First-principles data

Compound & Symmetry & Case & Functional & Result \\
\hline
Rb2CuTaTe4 & #70 & - & r²SCAN+rVV10 & bulk modulus 19 GPa \\
Ta5W11 & Pm & (011) surface & r2SCAN meta-GGA & surface energy 3.3 J/m² \\